DFT results

Crystal, Space group, Functional, Bulk modulus [GPa]
rhombohedral MgIn2SnO6 (magnesium indium tin oxide), R3, r²SCAN, 165
orthorhombic PbTeSe3, Pnma, r2SCAN+rVV10, 31
HfFe6Ge6, P6/mmm, r²SCAN, 144
tetragonal Ga2BiP (gallium bismuth phosphide), P-4m2, r2SCAN+rVV10, 61